Computed values

compound; symmetry; method; V/N [Å³/atom]
Rb2GeOSeS; C2/m; r²SCAN+rVV10; 28.8
Ca3ZnAl3Sn2; P-62m; r2SCAN meta-GGA; 23.2
triclinic C₁₃H₁₀AgF₃N₄O₃S; P-1, No. 2; r²SCAN+rVV10; 10.7
orthorhombic CaScGa; Pnma, No. 62; r2SCAN meta-GGA; 24.9
Ni7Pd; Fm-3m; r2SCAN meta-GGA; 11.2
monoclinic La₆Rh₂Sn; C2/m, No. 12; r2SCAN meta-GGA; 29.6
orthorhombic NbV₃Ru₂; Cmmm, No. 65; r2SCAN meta-GGA; 14.0
tetragonal BaCuTe₂; P4/nmm, No. 129; r²SCAN+rVV10; 30.4